At the DFT-HSE06 level, a N vacancy next to the H interstitial in beta-Si$_{3}$N$_{4}$ (3-coordinate N site, mean N–Si bond length 1.74 Å, spin-only moments 0 μB (charge 0) and 1 μB (charge -1), charge 0 in a higher-lying local minimum) (remark: one charge is never the lowest (negative U); one vibration describes it poorly; such values missed their lab check) shows a Huang–Rhys factor in charge state 0, starting from the geometry of charge state -1 of 29, a ħΩ (charge 0, 0/-1 configuration coordinate) of 47 meV, a Huang–Rhys factor in charge state -1, starting from the geometry of charge state 0 of 30, a ħΩ (charge -1, 0/-1 configuration coordinate) of 42 meV and a photoluminescence linewidth at 0 K for recombination of a valence-band hole with the defect in charge state -1 of 0.54 eV.